DFT results

monoclinic V$_2$Ti$_2$C$_3$ (010) surface (space group C2/m, no. 12), slab thickness = 7.5 Å by GGA-PBEsol => surface energy γ 3.7 J m-2
orthorhombic Ni$_3$CoFe$_2$ (100) surface (space group Cmmm, no. 65), slab thickness = 3.5 Å by r²SCAN => surface energy γ 2.5 J m-2
Ba2PtPdGa6 (space group R-3m), (11-20) surface, 6.5 Å film by WC (remark: doubtful: it includes the strain energy of another functional's geometry) => surface energy γ 0.9 J m-2
tetragonal Au$_2$Tm (001) surface (space group I4/mmm, no. 139), slab thickness = 9.0 Å by GGA-PBEsol => surface energy γ 1.2 J m-2
tetragonal Cu$_2$LuSi$_2$ (100) surface (space group I4/mmm, no. 139), slab thickness = 5.8 Å by HSE (remark: doubtful: it includes the strain energy of another functional's geometry) => surface energy γ 1.8 J m-2
monoclinic AlNiPt$_2$Co$_2$ (010) surface (space group C2/m, no. 12), slab thickness = 7.4 Å by vdW-DF-cx (remark: doubtful: it includes the strain energy of another functional's geometry) => surface energy γ 2.6 J m-2
hexagonal Cu$_2$Ca$_2$AsSb (11-20) surface (space group P-6m2, no. 187), slab thickness = 8.6 Å by MACE-MPA-0 (machine-learned potential) => surface energy γ 0.9 J m-2
trigonal RhNaRb$_2$Cl$_6$ (10-10) surface (space group P-3m1, no. 164), slab thickness = 6.0 Å by GGA-PBEsol => surface energy γ 0.1 J m-2